| compound | symmetry | case | method | remark | result |
|---|---|---|---|---|---|
| YB2C2 | P4/mbm | (101) surface, ending in half a plane of Y over BC | r²SCAN | - | surface energy γ 1.92 J m-2 |
| CaY2ZrO6 | R3 | Zr vacancy | HSE | - | (4+/3+) thermodynamic transition level above the valence band edge 0.80 eV; (4+/3+) thermodynamic transition level below the conduction band edge 5.43 eV; (3+/2+) thermodynamic transition level above the valence band edge 1.06 eV; (3+/2+) thermodynamic transition level below the conduction band edge 5.17 eV; (0/2−) thermodynamic transition level above the valence band edge 1.78 eV; (0/2−) thermodynamic transition level below the conduction band edge 4.45 eV |
| Y3NTe3 | P21/c | (Te_Y + Y_Te) defect complex, charge: 0 | r2SCAN+rVV10 | ends as another defect, in which an exchanged atom lies far from the site that it was given | energy required to interchange two atoms on nearby lattice sites 5.64 eV |
| Si2(CN2)N2 | Aea2 | arsenic-on-silicon substitution (As_Si), in equilibrium with the phases into which the crystal would decompose | r2SCAN with HSE06 band edges | further charges may be stable | formation energy with the Fermi level at midgap 2.06 eV |
| Y3MoO7 | C2221 | (110)-oriented surface, terminated by half a plane of O, with 2 O, 2 Y, 2 Y, 2 O, 2 O and 3 O beneath and, on the other side, terminated by half a plane of O, with 3 O, Y2Mo2, 3 O, 2 O and 2 O beneath | r2SCAN+U | - | γ_avg 1.00 J m-2; position of filled surface states above the valence band edge 0.28 eV; average of the principal surface stresses (mean of both faces, tension positive) 1.7 N/m |
| Zr2Ni2GaBi | I-42d | (101)-oriented surface, terminated by half a plane of Ni, with ZrBi, Ni and ZrGa beneath, from the bulk band edges | HSE | - | electron affinity 3.70 eV |
| HfSnO4 | Cmmm | vacant hafnium site (Va_Hf) | r2SCAN with HSE06 band edges | - | ZPL (e⁻ capture at q = -3) 1.92 eV; E_rel (e⁻ capture at q = -3) 1.05 eV; ⟨ħω⟩ (e⁻ capture, initial q = -3) 64 meV; lower limit of the Huang-Rhys parameter for electron capture at q = -3 16.4; classical electron capture barrier for charge state -3 0.18 eV; luminescence peak if a centre of charge -3 captures an electron radiatively 0.88 eV |
| KO3 | I4/mcm | (110)-oriented surface, terminated by half a plane of K, with O beneath | r²SCAN | - | displacement of surface potassium atoms away from the middle of the slab -0.32 Å |
| TeSe5 | C2 | chlorine-on-selenium substitution (Cl_Se), site 4c at 0.11 0.62 0.82 | r2SCAN+rVV10 with HSE06 band edges | - | (1+/0) thermodynamic transition level above the valence band edge 0.59 eV; (1+/0) thermodynamic transition level below the conduction band edge 0.79 eV; (0/1−) thermodynamic transition level above the valence band edge 0.92 eV; (0/1−) thermodynamic transition level below the conduction band edge 0.46 eV |
| hexagonal GaN | - | carbon–arsenic complex (C_N–As_N) | r²SCAN | - | pairing energy for As_N^• + C_N^• -> (As_N-C_N)^•• (> 0 is attractive) 0.66 eV; pairing energy for As_N^• + C_N^× -> (As_N-C_N)^• (> 0 is attractive) 0.91 eV; pairing energy for As_N^× + C_N^× -> (As_N-C_N)^× (> 0 is attractive) 0.59 eV; pairing energy for As_N^× + C_N′ -> (As_N-C_N)′ (> 0 is attractive) 0.00 eV |
| BaMgSi | Pnma | (100)-oriented surface, Ba-terminated, with Mg beneath, from the bulk band edges | HSE | The ionisation energy lies outside the usual range, so it may be wrong | VBM depth below vacuum 1.74 eV |
| Zr4Co3Rh | Pm | (001)-oriented surface, terminated by half a plane of Co, with Rh beneath and, on the other side, terminated by half a plane of Co, with Zr beneath | r²SCAN | - | γ_avg 1.95 J m-2; average of the principal surface stresses (mean of both faces, tension positive) 1.4 N/m |
| Cu3Au-type Sc3In | - | neutral vacant indium site (Va_In), In-rich | r²SCAN | - | defect formation enthalpy ΔH_f 3.72 eV |
| EuOI | P4/nmm | - | r2SCAN+rVV10 | - | computed band gap of the monolayer 0.00 eV; computed band gap of the insulating spin channel in the monolayer 4.01 eV |
| Ag6Mo10O33 | P-1 | interstitial hydrogen (H_i) | r2SCAN with HSE06 band edges | further charges may be stable | number of unpaired spins in charge state +1 0.00; number of unpaired spins in charge state 0 1 |
| Eu2SiN3 | Cmce | (021)-oriented surface, EuN-terminated, with EuN beneath | r²SCAN | - | work function Φ 2.39 eV |
| Na2CaP2S6·8H2O | C2/c | (11-1)-oriented surface, S-terminated, with NaPS beneath, from the bulk band edges | HSE | - | VBM depth below vacuum 6.56 eV |
| Na3Ag3W2O6F6 | R-3 | Na vacancy, site 3a at 0 0 0 | DD-RSH-CAM | further charges may be stable | (0/1−) thermodynamic transition level above the valence band edge 1.89 eV; (0/1−) thermodynamic transition level below the conduction band edge 4.23 eV |
| Cu2Al2Te3Se | C2 | vacant selenium site (Va_Se) | r2SCAN+rVV10 with HSE06 band edges | - | number of unpaired spins in charge state 0 0.00; number of unpaired spins in charge state -1 1; number of unpaired spins in charge state -2 0.00 |
| BaC2O4 | P-1 | (100)-oriented surface, Ba-terminated, with 2 O beneath, from the bulk band edges | HSE | - | VBM depth below vacuum 6.53 eV |
| Sr3Zr2O7 | I4/mmm | (100) surface, ending in Sr3Zr2O7 over Sr3Zr2O7, from the bulk band edges | HSE | - | electron affinity 0.46 eV |
| SrMgAsF | P4/nmm | (101)-oriented surface, As-terminated, with MgF beneath, from the bulk band edges | r²SCAN | - | VBM depth below vacuum 5.11 eV |
| In6WO12 | R-3 | nitrogen-on-oxygen substitution (N_O), site 18f at 0.02 0.18 0.88 | r2SCAN with HSE06 band edges | - | number of unpaired spins in charge state +3 2; number of unpaired spins in charge state +2 1; number of unpaired spins in charge state +1 0.00; number of unpaired spins in charge state -1 0.00 |
| Ta6Co16Si7 | Fm-3m | (111)-oriented surface, terminated by 3 Co, with Co2Si4 beneath | r²SCAN | - | work function Φ 4.28 eV |
| Zr9Mo4B | P63/mmc | (10-10) surface, ending in half a plane of Zr over 2 Zr and 2 Zr and, on the other side, ending in half a plane of Zr over B | r²SCAN | - | γ_avg 2.01 J m-2; average of the principal surface stresses (mean of both faces, tension positive) 1.5 N/m |
| monoclinic HfO2 | P21/c | S on O's site next to a vacancy of O | HSE | S_O–v_O(+6) is lower with its parts further apart; S_O–v_O(+6) has rearranged away from the named sites; S_O–v_O(+6) may not be converged; the host may rearrange around S_O–v_O(+6); a level of S_O–v_O may be missing | metastable (6+/5+) thermodynamic transition level above the valence band edge 1.30 eV; metastable (6+/5+) thermodynamic transition level below the conduction band edge 4.39 eV |
| α-PbO2-type MgF2 | - | (001)-oriented surface, F-terminated, with Mg beneath, from the bulk band edges | HSE | - | VBM depth below vacuum 10.92 eV |
| ordered Cd0.875Zn0.125Te | F-43m | (210)-oriented surface, terminated by Te (out of 3 Te), with Te beneath, from the bulk band edges | r2SCAN+rVV10 | - | electron affinity 4.69 eV |
| ordered ZnSe0.25S0.75 | R3m | antisite selenium on the zinc sublattice (Se_Zn), site 3a at 0 0 0.5 | DD-RSH-CAM | further charges may be stable | (2+/1+) thermodynamic transition level above the valence band edge 0.23 eV; (2+/1+) thermodynamic transition level below the conduction band edge 3.11 eV; (1+/0) thermodynamic transition level above the valence band edge 0.65 eV; (1+/0) thermodynamic transition level below the conduction band edge 2.70 eV; (0/1−) thermodynamic transition level above the valence band edge 2.06 eV; (0/1−) thermodynamic transition level below the conduction band edge 1.28 eV |
| Sr2Cu2HfS5 | C2/m | (10-1)-oriented surface, Cu-terminated, with S beneath, from the bulk band edges | r²SCAN | - | VBM depth below vacuum 4.65 eV |
| Zr0.5Hf0.5O2 | P21/c | random substitutional alloy | HSE | - | computed E_g (with SOC) 5.35 eV; computed E_g^dir 5.41 eV; computed bowing parameter b of the energy gap 0.37 eV |
| La2Cr2Si2C | I4/mmm | - | r2SCAN+rVV10 | - | total magnetic moment per atom 0.30 μ_B/atom |